Computed values

When Cu5Zn2Ge (Pm) is calculated with r2SCAN meta-GGA, the shear modulus is 50 GPa and the Young's modulus is 134 GPa.

When Cu3Au7 (P4/mmm) is calculated with DFT (PBEsol), the shear modulus is 29 GPa and the Young's modulus is 83 GPa.

When Sr2ZrPt7Ge3 (I-4m2) is calculated with r2SCAN meta-GGA, the shear modulus is 50 GPa and the Young's modulus is 133 GPa.

When Y2SnSe (I4_1/amd) is calculated with r2SCAN+rVV10, the shear modulus is 42 GPa and the Young's modulus is 104 GPa.

When LiCu2Ge (Fm-3m) is calculated with DFT (PBEsol), the shear modulus is 44 GPa and the Young's modulus is 117 GPa.

We ran r2SCAN meta-GGA on MgZn2(AsO4)2 (P2_1/c) and found that its shear modulus is 33 GPa and its Young's modulus is 86 GPa.

When Lu7Pd2Te2 (Imm2) is calculated with r2SCAN+rVV10, the shear modulus is 35 GPa and the Young's modulus is 90 GPa.

When LiCrTiO4 (Imma) is calculated with r2SCAN+U, the shear modulus is 78 GPa and the Young's modulus is 198 GPa.

When Ti4Se (P2/c) is calculated with r2SCAN meta-GGA, the shear modulus is 37 GPa and the Young's modulus is 100 GPa.

We ran r2SCAN+rVV10 on KDyCdTe3 (Cmcm) and found that its shear modulus is 12 GPa and its Young's modulus is 30 GPa.

We ran r2SCAN meta-GGA on ZnSiN2 (I-42d) and found that its shear modulus is 128 GPa and its Young's modulus is 321 GPa.

We ran r2SCAN meta-GGA on ilmenite-type MgGeO3 (R-3) and found that its shear modulus is 108 GPa and its Young's modulus is 271 GPa.

We ran r2SCAN+D4 on SeF4 (P2_12_12_1) and found that its shear modulus is 4 GPa and its Young's modulus is 10 GPa.

When La2IrGa (P2_1/m) is calculated with r2SCAN meta-GGA, the shear modulus is 19 GPa and the Young's modulus is 51 GPa.

We ran r2SCAN meta-GGA on La2ThB2N4 (Immm) and found that its shear modulus is 90 GPa and its Young's modulus is 227 GPa.

We ran r2SCAN meta-GGA on Zr11VO24 (P1) and found that its shear modulus is 87 GPa and its Young's modulus is 229 GPa.

We ran r2SCAN meta-GGA on η6-Cu5Sn4 (C2) and found that its shear modulus is 43 GPa and its Young's modulus is 113 GPa.

When CuPO4 (C2/c) is calculated with r2SCAN+U, the shear modulus is 27 GPa and the Young's modulus is 66 GPa.

When Co3GaGe2 (P6/mmm) is calculated with r2SCAN meta-GGA, the shear modulus is 90 GPa and the Young's modulus is 224 GPa.

When La3Dy (I4/mmm) is calculated with r2SCAN meta-GGA, the shear modulus is 12 GPa and the Young's modulus is 32 GPa.

We ran r2SCAN+U on Mn2TiO4 (Pnma) and found that its shear modulus is 36 GPa and its Young's modulus is 98 GPa.

We ran r2SCAN meta-GGA on Zn4BeS5 (I-4m2) and found that its shear modulus is 40 GPa and its Young's modulus is 103 GPa.

We ran r2SCAN meta-GGA on MnPtAl (P6_3/mmc) and found that its shear modulus is 56 GPa and its Young's modulus is 150 GPa.

We ran r2SCAN meta-GGA on Sc2GeO5 (C2/c) and found that its shear modulus is 58 GPa and its Young's modulus is 151.3 GPa.

When Ca3NbO6 (Cmc21) is calculated with r2SCAN meta-GGA, the shear modulus is 33 GPa and the Young's modulus is 86 GPa.

We ran r2SCAN meta-GGA on NbCoSi (Pnma) and found that its shear modulus is 141 GPa and its Young's modulus is 353 GPa.

When InAsO4 (P2_1/c) is calculated with r2SCAN meta-GGA, the shear modulus is 105 GPa and the Young's modulus is 268 GPa.

When Sc5HfN5 (C2/m) is calculated with r2SCAN meta-GGA, the shear modulus is 146 GPa and the Young's modulus is 350 GPa.

We ran r2SCAN meta-GGA on Y2NiZnSi2 (Pmm2) and found that its shear modulus is 61 GPa and its Young's modulus is 152 GPa.

When KLaTiNbO6 (F-43m) is calculated with r2SCAN meta-GGA, the shear modulus is 102 GPa and the Young's modulus is 259 GPa.

When Y12Co6Al (Im-3) is calculated with r2SCAN meta-GGA, the shear modulus is 32 GPa and the Young's modulus is 80 GPa.

We ran r2SCAN meta-GGA on Zn4Ga2O7 (P6_3/mmc) and found that its shear modulus is 49 GPa and its Young's modulus is 135 GPa.